First-principles data

* SiS₂ (I4₁22): HSE total magnetic moment per atom 0.00 μB per atom
* Al₃SiP₂ON₇ (Pm): r²SCAN total magnetic moment per atom 0.00 μB per atom
* Bi₄Te (P3m1): r2SCAN+rVV10 total magnetic moment per atom 0.00 μB per atom
* LiPd2Al4 (R-3m): GGA-PBEsol total magnetic moment per atom 0.00 μB per atom
* LiMgCuSn (F4̄3m): r²SCAN total magnetic moment per atom 0.00 μB per atom
* LiAg₃Ti₂Se₆ (P31m): r2SCAN+rVV10 total magnetic moment per atom 0.00 μB per atom
* BaSr₃O₄ (R3̄): r²SCAN total magnetic moment per atom 0.00 μB per atom
* Ba2Al3BS8 (Pm): r²SCAN total magnetic moment per atom 0.00 μB per atom